Compound  Space group  Case  Method  Remark  Result
K3Ta3Si2O13  No. 189  -  DFT (r2SCAN)  -  vibrational contribution to the free energy at 50 K 72 meV atom⁻¹; vibrational contribution to the free energy at 100 K 70 meV atom⁻¹; vibrational contribution to the free energy at 200 K 59 meV atom⁻¹; vibrational contribution to the free energy at 298 K 41 meV atom⁻¹; vibrational contribution to the free energy at 600 K -49 meV atom⁻¹; vibrational contribution to the free energy at 1000 K -222 meV atom⁻¹
MgCdSi2As4  I-4  electrons  r2SCAN+SOC  -  maximum S²σ/τ at 300 K 14 ×10¹⁰ W/(m K² s); maximum S²σ/τ at 600 K 43 ×10¹⁰ W/(m K² s); maximum S²σ/τ at 900 K 80 ×10¹⁰ W/(m K² s)
monoclinic Ga2Se3  -  -  DFT (r2SCAN)  -  max. EO coefficient rij 8.12 pm/V; max. electro-optic FOM (n³r) 155 pm/V; maximum n³r/ε with ε along the applied field 13.4 pm/V
CaAg2S2  No. 164  holes  r2SCAN+SOC  -  absolute Seebeck coefficient S(T = 600 K) at doping level N = 1e+18 cm⁻³ 716 μV/K; absolute Seebeck coefficient S(T = 600 K) at doping level N = 1e+19 cm⁻³ 518 μV/K; absolute Seebeck coefficient S(T = 600 K) at doping level N = 1e+20 cm⁻³ 322 μV/K; absolute Seebeck coefficient S(T = 600 K) at doping level N = 1e+21 cm⁻³ 144 μV/K
TlSc3(BO3)4  No. 155  300 K  DFT (r2SCAN)  -  size of cubic forces relative to harmonic forces in per cent for classical thermal motion 13; percent 4-phonon contribution to τ⁻¹ of heat-carrying phonons 10; coherence contribution to lattice thermal conductivity in percent 20
Ba2Ti4O9F2  No. 12  -  DFT (r2SCAN)  -  RMS atomic displacement (Ba, a axis, 298 K) 0.088 angstrom; b-axis RMS displacement of Ba at 298 K 0.070 angstrom; 298 K rms displacement ⟨u_c²⟩^(1/2) of barium atoms 0.091 angstrom; RMS atomic displacement (Ti, a axis, 298 K) 0.066 angstrom; b-axis RMS displacement of Ti at 298 K 0.071 angstrom; 298 K rms displacement ⟨u_c²⟩^(1/2) of titanium atoms 0.067 angstrom
SrMg2N2  No. 164  mobile electrons  HSE06+SOC  -  maximum S²σ/τ at 300 K 11 ×10¹⁰ W/(m K² s); maximum S²σ/τ at 600 K 36 ×10¹⁰ W/(m K² s); maximum S²σ/τ at 900 K 66 ×10¹⁰ W/(m K² s)
Ag2MnCr2S6  No. 12  300 K  DFT (r2SCAN)  -  size of cubic forces relative to harmonic forces in per cent for classical thermal motion 17; percent 4-phonon contribution to τ⁻¹ of heat-carrying phonons 15; coherence contribution to lattice thermal conductivity in percent 3
tetradymite-type Hf2PTe2  No. 166  -  PBEsol+SOC  -  electron–phonon coupling constant λ 0.37; share of the total EPC constant due to the three lowest-frequency phonon branches 31 %; superconducting critical temperature Tc 0.12 K; superconducting Tc from anisotropic theory 0.14 K; Tc (McMillan) 0.14 K; Tc (Allen-Dynes) 0.14 K
YGaI  No. 164  -  HSE06+SOC  -  undoped electrical conductivity over relaxation time along the a axis at 300 K 27 ×10¹⁸ per Ω m s; undoped electrical conductivity over relaxation time along the a axis at 600 K 32 ×10¹⁸ per Ω m s; undoped electrical conductivity over relaxation time along the a axis at 900 K 39 ×10¹⁸ per Ω m s; σc/τ (undoped, 300 K) 8.5 ×10¹⁸ per Ω m s; σc/τ (undoped, 600 K) 8.2 ×10¹⁸ per Ω m s; σc/τ (undoped, 900 K) 7.4 ×10¹⁸ per Ω m s
rhombohedral BaCN2  -  -  DFT (r2SCAN)  has imaginary modes  high-frequency dielectric constant 3.15; refraction index 1.78; optical birefringence 0.265; sub-gap reflectivity R 0.078; electronic polarizability αe 7.99 Å³ per formula unit; wavenumber of the highest-lying longitudinal polar phonon 2090 cm^-1
LaCu2Ge2  I4/mmm  -  DFT (r2SCAN)  -  electron–phonon coupling constant λ 0.34; share of the total EPC constant due to the three lowest-frequency phonon branches 41 %; superconducting critical temperature Tc 0.00 K; superconducting Tc from anisotropic theory 0.00 K; phonon-enhanced Sommerfeld coefficient 4.5 mJ/(K² mol of formula units); Fermi-level density of states g(EF) summed over spin 0.28 per eV per atom
Ag3CrF7  Cm  -  r2SCAN+U  -  average phonon frequency of the Ag atoms 94 cm^-1; average phonon frequency of the Cr atoms 332 cm^-1; average phonon frequency of the F atoms 264 cm^-1
MnTa2S6  No. 12  600 K  r2SCAN+rVV10  -  median MFP of heat-carrying phonons 48 nm; median group velocity of heat-carrying phonons 2.8 km s⁻¹; κ-weighted median phonon relaxation time 15 ps
K2SmP2S7  No. 5  -  r2SCAN+rVV10 and r2SCAN  -  Raman shift Δν̃ of the most intense peak 427 cm^-1; percentage of the total Raman spectral area in the strongest line 16; scattering efficiency of the strongest Raman line 350 ×10⁻⁹ per cm per sr; Raman scattering efficiency dS/dΩ summed over all modes 2100 ×10⁻⁹ per cm per sr; average electronic dielectric constant 4.11
Be3(PO4)2·2H2O  C2/c  -  DFT (r2SCAN)  -  mean on-site force constant Φii of Be 266 N/m; mean on-site force constant Φii of H 270 N/m; mean on-site force constant Φii of P 1073 N/m; mean on-site force constant Φii of O 441 N/m